Relaxed structures from a DFT study of Re on Rh's site at the 1/2⟨110⟩ edge dislocation in Rh (Fm-3m)

They can include metastable forms and reference structures, such as a clean host or a free molecule. Learned potentials proposed many of the starting structures, and made any amorphous part.

The defect in the dipole's cell (ReRh743), relaxed in PBEsol with the first 508 atoms held:
744
Lattice="41.6992 0 0 0.0692 26.1953 2.3156 0 0 9.2623" pbc="T T T"
Rh 36.153 1.019 0.745
Rh 14 1.176 0.719
Rh 38.925 1.153 0.724
Rh 0.006 1.285 0.7
Rh 11.214 1.309 0.691
Rh 2.791 1.379 0.671
Rh 5.601 1.407 0.656
Rh 8.422 1.389 0.664
Rh 22.491 7.32 0.716
Rh 25.157 7.276 0.715
Rh 27.825 7.275 0.715
Rh 30.493 7.317 0.715
Rh 19.832 7.403 0.717
Rh 33.156 7.396 0.716
Rh 17.188 7.516 0.725
Rh 35.806 7.503 0.72
Rh 38.43 7.634 0.739
Rh 33.389 0.894 0.767
Rh 14.578 7.658 0.751
Rh 12.017 7.824 0.811
Rh 41.007 7.792 0.788
Rh 1.848 7.905 0.868
Rh 4.384 7.889 0.949
Rh 9.481 7.899 0.9
Rh 6.939 7.875 0.963
Rh 7.033 3.547 1.344
Rh 12.718 3.399 1.441
Rh 1.308 3.503 1.411
Rh 9.903 3.521 1.391
Rh 4.162 3.551 1.354
Rh 34.696 3.109 1.502
Rh 37.447 3.234 1.481
Rh 40.213 3.371 1.452
Rh 21.224 9.548 1.485
Rh 23.859 9.484 1.477
Rh 26.498 9.463 1.474
Rh 29.138 9.481 1.477
Rh 31.776 9.541 1.483
Rh 18.597 9.649 1.496
Rh 34.407 9.638 1.492
Rh 15.987 9.783 1.515
Rh 37.022 9.764 1.509
Rh 13.395 9.936 1.548
Rh 39.62 9.91 1.537
Rh 34.248 16.243 1.51
Rh 36.844 16.389 1.54
Rh 0.509 10.043 1.577
Rh 3.093 10.103 1.615
Rh 5.663 10.103 1.632
Rh 8.229 10.099 1.623
Rh 10.809 10.058 1.59
Rh 13.569 16.535 1.557
Rh 39.457 16.518 1.558
Rh 0.388 16.619 1.567
Rh 10.941 16.633 1.568
Rh 3.026 16.684 1.574
Rh 5.665 16.708 1.577
Rh 8.304 16.691 1.575
Rh 5.607 5.671 1.94
Rh 2.731 5.662 2.002
Rh 8.459 5.662 1.965
Rh 11.401 5.601 2.108
Rh 16.992 5.339 2.244
Rh 35.967 5.327 2.25
Rh 14.24 5.472 2.208
Rh 38.702 5.452 2.223
Rh 41.498 5.583 2.156
Rh 22.575 11.704 2.241
Rh 25.194 11.664 2.229
Rh 27.812 11.662 2.229
Rh 30.432 11.698 2.241
Rh 7.062 25.436 2.25
Rh 30.541 5.136 2.273
Rh 33.25 5.219 2.264
Rh 19.958 11.789 2.258
Rh 33.052 11.78 2.257
Rh 17.351 11.916 2.278
Rh 35.662 11.901 2.276
Rh 38.263 12.043 2.299
Rh 14.754 12.065 2.305
Rh 12.157 12.201 2.336
Rh 40.862 12.181 2.328
Rh 35.438 18.519 2.309
Rh 38.056 18.652 2.33
Rh 1.667 18.846 2.336
Rh 12.33 18.779 2.334
Rh 40.704 18.763 2.335
Rh 4.334 18.893 2.336
Rh 7.002 18.897 2.336
Rh 9.669 18.858 2.336
Rh 34.92 25 2.33
Rh 37.693 25.135 2.309
Rh 12.598 25.284 2.283
Rh 40.458 25.262 2.287
Rh 1.52 25.368 2.266
Rh 4.286 25.429 2.251
Rh 9.834 25.385 2.261
Rh 1.765 12.274 2.36
Rh 4.365 12.309 2.383
Rh 6.959 12.308 2.386
Rh 9.555 12.281 2.368
Rh 37.538 1.086 3.05
Rh 12.607 1.247 3.021
Rh 40.314 1.221 3.028
Rh 1.398 1.339 3
Rh 4.191 1.401 2.976
Rh 7.014 1.404 2.972
Rh 9.82 1.358 2.991
Rh 23.824 7.293 3.031
Rh 26.491 7.27 3.03
Rh 29.16 7.291 3.031
Rh 21.16 7.357 3.032
Rh 31.826 7.352 3.031
Rh 34.484 7.447 3.033
Rh 18.507 7.456 3.035
Rh 15.878 7.583 3.05
Rh 37.122 7.566 3.042
Rh 31.704 13.924 3.019
Rh 34.305 14.039 3.05
Rh 34.77 0.955 3.071
Rh 13.291 7.742 3.093
Rh 39.725 7.71 3.074
Rh 0.58 7.864 3.14
Rh 16.117 14.2 3.079
Rh 36.904 14.182 3.078
Rh 13.514 14.338 3.102
Rh 39.507 14.319 3.099
Rh 0.423 14.427 3.116
Rh 10.9 14.44 3.12
Rh 3.044 14.491 3.131
Rh 5.663 14.512 3.139
Rh 8.281 14.496 3.134
Rh 36.52 20.767 3.131
Rh 39.245 20.887 3.111
Rh 0.26 20.987 3.099
Rh 11.084 21.003 3.098
Rh 2.967 21.057 3.092
Rh 5.671 21.086 3.089
Rh 8.376 21.067 3.091
Rh 3.115 7.908 3.229
Rh 10.748 7.88 3.169
Rh 5.66 7.875 3.282
Rh 8.213 7.888 3.255
Rh 2.727 3.541 3.696
Rh 5.598 3.55 3.658
Rh 8.47 3.543 3.677
Rh 11.318 3.47 3.736
Rh 33.324 3.054 3.827
Rh 36.07 3.17 3.808
Rh 14.108 3.325 3.774
Rh 38.828 3.302 3.783
Rh 41.604 3.441 3.75
Rh 22.541 9.511 3.796
Rh 25.179 9.468 3.791
Rh 27.818 9.467 3.79
Rh 30.457 9.506 3.795
Rh 19.909 9.594 3.805
Rh 33.093 9.586 3.803
Rh 17.29 9.713 3.82
Rh 35.717 9.698 3.815
Rh 38.323 9.835 3.837
Rh 14.689 9.859 3.846
Rh 32.954 16.171 3.806
Rh 35.545 16.317 3.842
Rh 1.567 23.199 3.843
Rh 9.782 23.215 3.841
Rh 4.304 23.256 3.836
Rh 7.043 23.263 3.835
Rh 12.102 10.006 3.884
Rh 40.914 9.983 3.872
Rh 1.802 10.084 3.913
Rh 4.38 10.106 3.942
Rh 6.945 10.101 3.946
Rh 9.517 10.087 3.924
Rh 14.877 16.474 3.865
Rh 38.149 16.457 3.866
Rh 12.256 16.589 3.879
Rh 40.77 16.573 3.879
Rh 1.706 16.656 3.886
Rh 4.346 16.701 3.892
Rh 6.985 16.704 3.892
Rh 9.623 16.667 3.887
Rh 35.018 22.852 3.903
Rh 37.778 22.985 3.877
Rh 12.524 23.124 3.856
Rh 40.526 23.104 3.858
Rh 9.921 5.642 4.338
Rh 4.181 5.672 4.271
Rh 7.027 5.668 4.258
Rh 1.252 5.631 4.398
Rh 15.623 5.404 4.545
Rh 12.839 5.542 4.488
Rh 40.089 5.519 4.515
Rh 26.503 11.659 4.543
Rh 31.895 5.173 4.585
Rh 34.607 5.27 4.573
Rh 37.33 5.388 4.554
Rh 21.266 11.741 4.565
Rh 23.885 11.679 4.55
Rh 29.122 11.675 4.55
Rh 31.743 11.733 4.564
Rh 18.653 11.848 4.583
Rh 34.359 11.836 4.581
Rh 16.052 11.989 4.606
Rh 36.964 11.971 4.602
Rh 13.456 12.138 4.636
Rh 39.562 12.115 4.629
Rh 34.145 18.441 4.602
Rh 36.742 18.589 4.638
Rh 13.655 18.728 4.648
Rh 39.378 18.711 4.65
Rh 36.308 25.068 4.635
Rh 39.076 25.2 4.614
Rh 0.14 25.319 4.592
Rh 11.216 25.34 4.587
Rh 2.901 25.405 4.573
Rh 5.673 25.44 4.565
Rh 8.449 25.417 4.569
Rh 0.464 12.235 4.659
Rh 10.856 12.248 4.668
Rh 3.066 12.298 4.689
Rh 5.662 12.311 4.703
Rh 8.256 12.3 4.695
Rh 0.334 18.808 4.651
Rh 11.001 18.823 4.651
Rh 3 18.874 4.652
Rh 5.669 18.9 4.652
Rh 8.336 18.883 4.652
Rh 0.006 1.285 5.331
Rh 11.214 1.309 5.322
Rh 2.791 1.379 5.302
Rh 5.601 1.407 5.287
Rh 8.422 1.389 5.295
Rh 22.491 7.32 5.347
Rh 25.157 7.276 5.346
Rh 27.825 7.275 5.346
Rh 30.493 7.317 5.347
Rh 19.832 7.403 5.348
Rh 33.156 7.396 5.347
Rh 30.403 13.889 5.319
Rh 33.389 0.894 5.398
Rh 36.153 1.019 5.376
Rh 14 1.176 5.35
Rh 38.925 1.153 5.355
Rh 17.188 7.516 5.356
Rh 35.806 7.503 5.351
Rh 38.43 7.634 5.37
Rh 14.578 7.658 5.382
Rh 12.017 7.824 5.443
Rh 41.007 7.792 5.419
Rh 33.005 13.975 5.351
Rh 35.604 14.11 5.38
Rh 14.817 14.272 5.407
Rh 38.204 14.253 5.405
Rh 12.208 14.394 5.427
Rh 40.813 14.378 5.423
Rh 1.733 14.465 5.44
Rh 9.59 14.474 5.443
Rh 37.885 20.829 5.435
Rh 40.603 20.94 5.42
Rh 1.614 21.026 5.41
Rh 9.729 21.04 5.409
Rh 12.44 20.958 5.419
Rh 4.32 21.077 5.406
Rh 7.023 21.083 5.405
Rh 1.848 7.905 5.5
Rh 9.481 7.899 5.531
Rh 4.354 14.506 5.452
Rh 6.972 14.509 5.454
Rh 35.145 20.702 5.464
Rh 4.384 7.889 5.58
Rh 6.939 7.875 5.594
Rh 1.308 3.503 6.042
Rh 7.033 3.547 5.975
Rh 9.903 3.521 6.022
Rh 4.162 3.551 5.985
Rh 34.696 3.109 6.133
Rh 37.447 3.234 6.112
Rh 12.718 3.399 6.072
Rh 40.213 3.371 6.083
Rh 21.224 9.548 6.116
Rh 23.859 9.484 6.108
Rh 26.498 9.463 6.105
Rh 29.138 9.481 6.108
Rh 31.776 9.541 6.114
Rh 18.597 9.649 6.127
Rh 34.407 9.638 6.123
Rh 15.987 9.783 6.147
Rh 37.022 9.764 6.14
Rh 34.248 16.243 6.141
Rh 5.673 23.266 6.15
Rh 13.395 9.936 6.179
Rh 39.62 9.91 6.169
Rh 0.509 10.043 6.208
Rh 3.093 10.103 6.246
Rh 10.809 10.058 6.221
Rh 36.844 16.389 6.171
Rh 13.569 16.535 6.188
Rh 39.457 16.518 6.189
Rh 0.388 16.619 6.198
Rh 10.941 16.633 6.199
Rh 3.026 16.684 6.205
Rh 5.665 16.708 6.208
Rh 8.304 16.691 6.206
Rh 36.4 22.92 6.205
Rh 39.153 23.047 6.183
Rh 0.198 23.155 6.166
Rh 2.935 23.233 6.154
Rh 8.413 23.245 6.153
Rh 11.152 23.174 6.163
Rh 5.663 10.103 6.263
Rh 8.229 10.099 6.254
Rh 2.731 5.662 6.633
Rh 5.607 5.671 6.571
Rh 8.459 5.662 6.597
Rh 11.401 5.601 6.739
Rh 14.24 5.472 6.839
Rh 41.498 5.583 6.787
Rh 30.541 5.136 6.904
Rh 33.25 5.219 6.895
Rh 16.992 5.339 6.875
Rh 35.967 5.327 6.881
Rh 38.702 5.452 6.854
Rh 22.575 11.704 6.872
Rh 25.194 11.664 6.86
Rh 27.812 11.662 6.861
Rh 30.432 11.698 6.872
Rh 19.958 11.789 6.889
Rh 33.052 11.78 6.888
Rh 17.351 11.916 6.909
Rh 35.662 11.901 6.907
Rh 38.263 12.043 6.93
Rh 14.754 12.065 6.936
Rh 35.438 18.519 6.94
Rh 37.693 25.135 6.94
Rh 12.598 25.284 6.914
Rh 40.458 25.262 6.919
Rh 1.52 25.368 6.897
Rh 4.286 25.429 6.883
Rh 7.062 25.436 6.881
Rh 9.834 25.385 6.892
Rh 12.157 12.201 6.967
Rh 40.862 12.181 6.959
Rh 1.765 12.274 6.991
Rh 4.365 12.309 7.014
Rh 6.959 12.308 7.017
Rh 9.555 12.281 6.999
Rh 38.056 18.652 6.961
Rh 1.667 18.846 6.967
Rh 12.33 18.779 6.965
Rh 40.704 18.763 6.967
Rh 4.334 18.893 6.967
Rh 7.002 18.897 6.967
Rh 9.669 18.858 6.967
Rh 34.92 25 6.961
Rh 1.398 1.339 7.631
Rh 4.191 1.401 7.607
Rh 7.014 1.404 7.603
Rh 9.82 1.358 7.622
Rh 31.704 13.924 7.65
Rh 34.77 0.955 7.702
Rh 37.538 1.086 7.681
Rh 12.607 1.247 7.652
Rh 40.314 1.221 7.659
Rh 23.824 7.293 7.662
Rh 26.491 7.27 7.661
Rh 29.16 7.291 7.662
Rh 21.16 7.357 7.663
Rh 31.826 7.352 7.662
Rh 34.484 7.447 7.663
Rh 18.507 7.456 7.666
Rh 15.878 7.583 7.681
Rh 37.122 7.566 7.673
Rh 13.291 7.742 7.723
Rh 39.725 7.71 7.705
Rh 34.305 14.039 7.682
Rh 16.117 14.2 7.711
Rh 36.904 14.182 7.709
Rh 13.514 14.338 7.733
Rh 39.507 14.319 7.73
Rh 0.423 14.427 7.747
Rh 39.245 20.887 7.742
Rh 0.26 20.987 7.73
Rh 11.084 21.003 7.729
Rh 2.967 21.057 7.723
Rh 5.671 21.086 7.721
Rh 8.376 21.067 7.722
Rh 0.58 7.864 7.771
Rh 10.748 7.88 7.8
Rh 10.9 14.44 7.751
Rh 3.044 14.491 7.762
Rh 5.663 14.512 7.77
Rh 8.281 14.496 7.765
Rh 36.52 20.767 7.763
Rh 3.115 7.909 7.86
Rh 5.66 7.875 7.913
Rh 8.213 7.888 7.885
Rh 2.727 3.541 8.327
Rh 5.598 3.55 8.288
Rh 8.47 3.543 8.308
Rh 36.07 3.17 8.439
Rh 14.108 3.325 8.405
Rh 38.828 3.302 8.414
Rh 41.604 3.441 8.381
Rh 11.318 3.469 8.366
Rh 22.541 9.511 8.427
Rh 25.179 9.468 8.421
Rh 27.818 9.467 8.421
Rh 30.457 9.506 8.426
Rh 19.909 9.594 8.436
Rh 33.093 9.586 8.434
Rh 35.717 9.698 8.446
Rh 32.954 16.171 8.437
Rh 33.324 3.054 8.457
Rh 17.29 9.713 8.451
Rh 38.323 9.835 8.468
Rh 14.689 9.859 8.477
Rh 12.102 10.006 8.515
Rh 40.914 9.983 8.503
Rh 1.802 10.084 8.544
Rh 35.545 16.317 8.473
Rh 14.877 16.474 8.496
Rh 38.149 16.457 8.497
Rh 12.256 16.589 8.51
Rh 40.77 16.573 8.51
Rh 1.706 16.656 8.517
Rh 4.346 16.701 8.523
Rh 6.985 16.704 8.523
Rh 9.623 16.667 8.518
Rh 35.018 22.852 8.534
Rh 37.778 22.985 8.508
Rh 12.524 23.124 8.487
Rh 40.526 23.104 8.489
Rh 1.567 23.199 8.474
Rh 9.782 23.215 8.472
Rh 4.304 23.256 8.467
Rh 7.043 23.263 8.466
Rh 4.38 10.106 8.573
Rh 6.945 10.101 8.577
Rh 9.517 10.087 8.555
Rh 4.181 5.672 8.902
Rh 7.027 5.668 8.889
Rh 1.251 5.631 9.029
Rh 9.921 5.642 8.969
Rh 12.839 5.542 9.119
Rh 40.089 5.519 9.145
Rh 31.895 5.173 9.216
Rh 34.607 5.27 9.204
Rh 15.623 5.404 9.176
Rh 37.33 5.388 9.185
Rh 21.266 11.741 9.196
Rh 23.885 11.679 9.181
Rh 26.503 11.659 9.174
Rh 29.122 11.675 9.181
Rh 31.743 11.733 9.195
Rh 18.653 11.848 9.214
Rh 34.359 11.836 9.212
Rh 16.052 11.989 9.237
Rh 36.964 11.971 9.233
Rh 34.145 18.441 9.233
Rh 39.076 25.2 9.245
Rh 0.14 25.319 9.223
Rh 11.216 25.34 9.218
Rh 2.901 25.405 9.204
Rh 5.673 25.44 9.196
Rh 8.449 25.417 9.2
Rh 13.456 12.138 9.266
Rh 39.562 12.115 9.259
Rh 0.464 12.235 9.29
Rh 10.856 12.248 9.299
Rh 3.066 12.298 9.32
Rh 5.662 12.311 9.334
Rh 8.256 12.3 9.326
Rh 36.742 18.589 9.269
Rh 13.655 18.728 9.279
Rh 39.378 18.711 9.28
Rh 0.334 18.808 9.282
Rh 11.001 18.823 9.282
Rh 3 18.874 9.282
Rh 5.669 18.9 9.283
Rh 8.336 18.883 9.282
Rh 36.308 25.068 9.266
Rh 30.403 13.889 9.95
Rh 33.005 13.975 9.982
Rh 35.604 14.11 10.011
Rh 14.817 14.272 10.038
Rh 38.204 14.253 10.035
Rh 1.614 21.026 10.041
Rh 9.729 21.04 10.04
Rh 12.44 20.958 10.05
Rh 4.32 21.078 10.036
Rh 7.023 21.083 10.036
Rh 12.208 14.394 10.057
Rh 40.813 14.378 10.054
Rh 1.733 14.465 10.071
Rh 4.354 14.506 10.083
Rh 6.972 14.509 10.085
Rh 9.59 14.474 10.074
Rh 35.145 20.702 10.095
Rh 37.885 20.829 10.066
Rh 40.603 20.94 10.051
Rh 36.4 22.92 10.836
Rh 39.153 23.047 10.813
Rh 0.198 23.155 10.796
Rh 2.935 23.233 10.785
Rh 8.413 23.245 10.784
Rh 11.152 23.174 10.794
Rh 5.673 23.266 10.781
Rh 16.78 1.033 0.745
Rh 25.084 0.741 0.805
Rh 27.859 0.735 0.804
Rh 22.319 0.795 0.794
Rh 30.63 0.792 0.79
Rh 19.555 0.899 0.771
Rh 23.942 16.064 1.429
Rh 29.078 16.066 1.433
Rh 23.739 2.933 1.531
Rh 26.48 2.907 1.534
Rh 29.216 2.929 1.53
Rh 20.999 3.01 1.519
Rh 31.954 3.004 1.519
Rh 18.253 3.118 1.5
Rh 15.494 3.252 1.474
Rh 21.361 16.122 1.466
Rh 31.661 16.115 1.469
Rh 18.775 16.251 1.507
Rh 16.181 16.406 1.539
Rh 25.234 18.286 2.086
Rh 27.79 18.29 2.098
Rh 22.696 18.269 2.165
Rh 30.328 18.261 2.17
Rh 20.159 18.364 2.249
Rh 22.426 5.139 2.274
Rh 25.133 5.091 2.279
Rh 27.837 5.091 2.278
Rh 19.714 5.226 2.263
Rh 32.866 18.359 2.255
Rh 17.593 18.531 2.306
Rh 14.976 18.67 2.328
Rh 18.151 25.01 2.336
Rh 15.368 25.153 2.308
Rh 23.727 24.781 2.406
Rh 26.54 24.765 2.397
Rh 29.352 24.783 2.388
Rh 20.931 24.878 2.36
Rh 32.139 24.871 2.356
Rh 15.391 1.105 3.048
Rh 21.312 13.933 3.017
Rh 23.913 13.873 2.989
Rh 26.507 13.86 2.978
Rh 29.102 13.869 2.99
Rh 26.486 0.743 3.123
Rh 23.699 0.768 3.118
Rh 29.246 0.756 3.113
Rh 32.01 0.839 3.094
Rh 20.924 0.855 3.099
Rh 18.167 0.964 3.073
Rh 18.713 14.05 3.05
Rh 16.529 20.782 3.135
Rh 13.799 20.905 3.111
Rh 33.755 20.635 3.176
Rh 19.315 20.652 3.192
Rh 22.222 20.546 3.329
Rh 30.881 20.527 3.303
Rh 25.096 20.506 3.416
Rh 27.943 20.51 3.424
Rh 25.227 16.07 3.737
Rh 27.793 16.067 3.738
Rh 25.111 2.914 3.849
Rh 27.85 2.912 3.849
Rh 22.369 2.968 3.842
Rh 30.586 2.961 3.841
Rh 19.626 3.061 3.827
Rh 16.874 3.182 3.804
Rh 22.653 16.087 3.762
Rh 30.368 16.08 3.765
Rh 20.069 16.18 3.803
Rh 17.481 16.332 3.841
Rh 32.241 22.714 3.938
Rh 18.028 22.863 3.905
Rh 15.273 23.003 3.878
Re 23.67 22.611 4.006
Rh 26.475 22.626 4.032
Rh 29.426 22.621 3.993
Rh 20.883 22.718 3.956
Rh 23.963 18.27 4.439
Rh 26.514 18.296 4.399
Rh 29.061 18.269 4.441
Rh 21.43 18.301 4.523
Rh 31.596 18.293 4.533
Rh 23.78 5.108 4.594
Rh 26.485 5.086 4.594
Rh 29.188 5.106 4.591
Rh 21.07 5.179 4.585
Rh 18.356 5.277 4.57
Rh 18.884 18.451 4.598
Rh 16.289 18.604 4.636
Rh 16.757 25.083 4.636
Rh 13.982 25.222 4.611
Rh 22.351 24.813 4.69
Rh 25.104 24.768 4.712
Rh 27.946 24.759 4.706
Rh 30.749 24.82 4.688
Rh 19.544 24.936 4.66
Rh 33.531 24.934 4.658
Rh 22.613 13.894 5.317
Rh 25.211 13.862 5.296
Rh 27.804 13.86 5.297
Rh 20.011 13.983 5.349
Rh 25.09 0.739 5.433
Rh 27.862 0.737 5.436
Rh 22.312 0.797 5.42
Rh 30.628 0.791 5.42
Rh 19.552 0.9 5.401
Rh 16.781 1.032 5.375
Rh 17.415 14.125 5.381
Rh 15.162 20.847 5.437
Rh 32.337 20.574 5.542
Rh 17.909 20.716 5.469
Rh 20.729 20.579 5.563
Rh 23.686 20.512 5.701
Rh 26.523 20.499 5.748
Rh 29.4 20.505 5.693
Rh 18.252 3.118 6.133
Rh 15.493 3.252 6.106
Rh 21.36 16.117 6.097
Rh 23.942 16.073 6.061
Rh 26.51 16.065 6.051
Rh 29.079 16.066 6.063
Rh 31.661 16.115 6.101
Rh 18.775 16.253 6.138
Rh 23.74 2.935 6.162
Rh 26.479 2.906 6.166
Rh 29.217 2.93 6.163
Rh 20.998 3.01 6.152
Rh 31.954 3.003 6.151
Rh 16.181 16.405 6.17
Rh 19.43 22.788 6.232
Rh 33.633 22.782 6.235
Rh 16.656 22.935 6.209
Rh 13.898 23.067 6.182
Rh 25.065 22.634 6.314
Rh 27.971 22.616 6.321
Rh 22.269 22.662 6.269
Rh 30.835 22.655 6.282
Rh 25.236 18.295 6.725
Rh 27.791 18.283 6.727
Rh 22.691 18.264 6.798
Rh 30.329 18.263 6.802
Rh 22.426 5.14 6.905
Rh 25.133 5.092 6.909
Rh 27.837 5.091 6.91
Rh 19.714 5.225 6.895
Rh 20.158 18.363 6.88
Rh 32.867 18.359 6.887
Rh 17.592 18.531 6.937
Rh 15.368 25.153 6.939
Rh 14.976 18.67 6.96
Rh 23.725 24.799 7.039
Rh 26.54 24.761 7.028
Rh 29.346 24.781 7.014
Rh 20.936 24.873 6.99
Rh 32.14 24.871 6.987
Rh 18.153 25.009 6.963
Rh 21.312 13.931 7.649
Rh 23.913 13.874 7.62
Rh 26.507 13.859 7.61
Rh 29.103 13.869 7.621
Rh 20.937 0.843 7.73
Rh 23.7 0.775 7.736
Rh 29.248 0.758 7.746
Rh 32.008 0.838 7.725
Rh 18.167 0.964 7.704
Rh 15.392 1.104 7.678
Rh 18.713 14.05 7.681
Rh 13.8 20.906 7.742
Rh 26.47 0.731 7.753
Rh 19.308 20.644 7.818
Rh 33.754 20.635 7.806
Rh 16.531 20.784 7.768
Rh 30.869 20.531 7.94
Rh 22.206 20.541 7.953
Rh 27.957 20.496 8.045
Rh 25.11 20.511 8.051
Rh 16.875 3.183 8.436
Rh 22.653 16.087 8.392
Rh 25.229 16.068 8.367
Rh 27.793 16.065 8.369
Rh 30.368 16.08 8.396
Rh 20.068 16.179 8.435
Rh 25.11 2.914 8.481
Rh 27.848 2.911 8.48
Rh 22.369 2.967 8.474
Rh 30.585 2.962 8.473
Rh 19.627 3.06 8.458
Rh 17.48 16.331 8.471
Rh 18.044 22.863 8.539
Rh 15.274 23.003 8.509
Rh 23.662 22.633 8.635
Rh 29.402 22.624 8.627
Rh 20.808 22.716 8.577
Rh 32.24 22.713 8.569
Rh 26.568 22.619 8.66
Rh 26.514 18.299 9.031
Rh 23.964 18.269 9.063
Rh 29.062 18.266 9.076
Rh 23.78 5.11 9.224
Rh 26.485 5.085 9.225
Rh 29.189 5.107 9.223
Rh 21.071 5.178 9.216
Rh 18.355 5.279 9.202
Rh 21.428 18.303 9.156
Rh 31.596 18.293 9.163
Rh 18.881 18.447 9.23
Rh 13.982 25.221 9.242
Rh 16.29 18.605 9.267
Rh 22.327 24.821 9.327
Rh 25.128 24.764 9.345
Rh 27.948 24.768 9.345
Rh 30.747 24.818 9.317
Rh 19.545 24.939 9.296
Rh 33.53 24.933 9.288
Rh 16.757 25.082 9.266
Rh 22.613 13.896 9.948
Rh 25.211 13.863 9.928
Rh 27.804 13.861 9.928
Rh 20.011 13.983 9.981
Rh 17.415 14.124 10.012
Rh 17.917 20.717 10.106
Rh 15.163 20.847 10.068
Rh 20.745 20.588 10.195
Rh 32.34 20.573 10.171
Rh 23.67 20.495 10.32
Rh 29.387 20.506 10.333
Rh 26.531 20.504 10.374
Rh 26.51 16.069 10.681
Rh 16.656 22.935 10.837
Rh 13.898 23.066 10.812
Rh 30.835 22.653 10.908
Rh 19.437 22.789 10.882
Rh 33.634 22.782 10.865
Rh 25.067 22.617 10.992
Rh 27.969 22.621 10.98
Rh 22.281 22.66 10.954
